Calculated properties

SCAN+rVV10 predicts that Al-site Ga (next to 2 Co and 6 Ru) in Ru2CoAl3 (Fmmm) (1 in 12) has a density of states within about 0.4 eV of the Fermi level of 0.552 states/eV per atom.
WC predicts that Mg7AgSi4 (Cm) (far pair) has a density of states within about 0.4 eV of the Fermi level of 0.276 states/eV per atom.
DFT-r2SCAN predicts that ZrIr2Ni (P4/mmm) has a density of states within about 0.4 eV of the Fermi level of 0.740 states/eV per atom.
vdW-DF3-opt2 predicts that W4Mo4Si12GeC19 (R3m) has a density of states within about 0.4 eV of the Fermi level of 0.384 states/eV per atom.
DFT-HSE06 predicts that a neutral missing Mg atom (next to 12 Mg) in Mg14ZnGa (P-6m2) (48-atom cell) (remark: doubtful) has a density of states within about 0.4 eV of the Fermi level of 0.312 states/eV per atom.
DFT-HSE06 predicts that L12 Pt3Ag (Pm-3m) has a density of states within about 0.4 eV of the Fermi level of 0.671 states/eV per atom.
DFT-HSE06 gives AgSb (P21/m) a density of states within about 0.4 eV of the Fermi level of 0.360 states/eV per atom.
DFT-PBEsol gives neutral P on the S site in UPS (P4/nmm) (24-atom cell) a density of states within about 0.4 eV of the Fermi level of 1.591 states/eV per atom, a spin polarisation near the Fermi level of 57.66 %, a net spin moment of the cell of 14.57 μB and a largest spin moment on one atom of 1.616 μB.